Simulation summary

compound & space group & system & functional & calculated band gap [eV] & experimental value \\
\hline
LuNbZr2H6 & Amm2 & at 1.5 GPa & optB88-vdW & 0.00 & - \\
NbTaBi$_{2}$O$_{8}$ & Pm, No. 6 & -3% uniaxial deformation along [100] & PBE0@PBE & 4.10 & - \\
cubic zinc sulphide & - & - & r2SCAN+D3(BJ) & 2.80 & band gap = 3.6 eV (sphalerite) \\
antifluorite lithium telluride & Fm$\bar{3}$m, No. 225 & - & WC & 2.37 & - \\